At the DFT (r2SCAN) level, MgSiAsP (space group Cc, #9) shows an average net Bader charge per Mg atom of 1.61 e, an average net Bader charge per Si atom of 1.78 e, an average net Bader charge per As atom of -1.53 e and an average net Bader charge per P atom of -1.87 e.